Computed values

compound & space group & system & lab value & theory & result \\
\hline
Ir$_{2}$GaB$_{2}$ & I4/mmm, No. 139 & - & - & r2SCAN & density of states N(E) averaged over approximately E$_{F}$ ± 0.2 eV 0.409 states/eV per atom \\
cinnabar-type HgSe & P3$_{2}$21, No. 154 & sheared by +2.4% between the [11$\bar{2}$0] and [1$\bar{1}$00] axes & unstrained HgSe (zinc blende, F-43m): electron mass = 0.03 m_e & r2SCAN+D3(BJ) & conduction-band effective mass 0.60 mₑ \\
AgNiS$_{2}$ & P6$_{3}$/mmc, No. 194 & (0001) in-plane biaxial strain of +2.25% & - & PBEsol & reflectivity R(λ = 589 nm) 51.56 %; n(589 nm) 2.765; imaginary part of the refractive index at 589 nm 2.942; n(193 nm) 1.599; imaginary part of the refractive index at 193 nm 0.950 \\
Ba2Mg6PbSi2 & Cm & on the lattice of Ba2Mg6Si2Ge & - & r2SCAN & theoretical bandgap 0.00 eV \\
CaIrAl$_{4}$Si$_{2}$ & P4/mmm, No. 123 & sheared by +2.4% between the [100] and [001] axes & - & PET-OMAD-S (machine-learned potential) & E$_{strain}$ 1.737 meV/atom; shear stress τ 1.314 GPa \\
NbW$_{2}$MoTe$_{8}$ & P3m1, No. 156 & - & - & optB86b-vdW & volume per atom 25.7 A^3/atom \\
PtMo$_{2}$Se$_{4}$Te$_{2}$ & P$\bar{6}$m2, No. 187 & - & - & r2SCAN & density of states N(E) averaged over approximately E$_{F}$ ± 0.2 eV 0.240 states/eV per atom \\
Y$_{3}$Zn$_{2}$In$_{3}$ & P$\bar{6}$2m, No. 189 & - & - & PBEsol & density ρ 6.666 g cm⁻³; ⟨d$_{NN}$⟩ 2.912 Å; unit cell dimension a 7.437 Å; length of lattice vector c 3.858 Å; Zn-site bond length averaged over the 9 nearest neighbours 2.943 Å \\